DFT results

| Compound | Symmetry | Theory | Remark | Energy of formation [eV/atom] |
|---|---|---|---|---|
| Li₂Al₂SSe₃ | C2, no. 5 | MACE-MPA-0 (machine-learned potential) | - | -1.14 |
| molybdenum indium oxide MoInO₄ | Cmmm, no. 65 | HSE | - | -1.76 |
| CuGeBiTe | R3m, no. 160 | HSE | - | -0.04 |
| CsClBr₆ | R3̄m, no. 166 | GGA-PBEsol | - | -0.63 |
| TiAuZnGa intermetallic | Pmmm, no. 47 | GGA-PBEsol | - | -0.39 |
| Sn₃Si₄C₃ | Cm, no. 8 | MACE-MPA-0 (machine-learned potential) | - | 0.30 |
| wolframite-type scandium niobate | - | GGA-PBEsol | - | -3.20 |
| ruthenium tungsten oxide RuWO₅ | Amm2, no. 38 | optB88-vdW | doubtful: it includes the strain energy of another functional's geometry | -1.56 |
| Ti₃CuAl₂ intermetallic | P4/mmm, no. 123 | GGA-PBEsol | - | -0.31 |
| Y2ZrO5 | Cmcm | optB86b-vdW | doubtful: it includes the strain energy of another functional's geometry | -3.69 |
| CuHg2GaTe4 | I-42m | r²SCAN | - | -0.26 |
| Cs2CoCl5F | I4mm | GGA-PBEsol | - | -1.44 |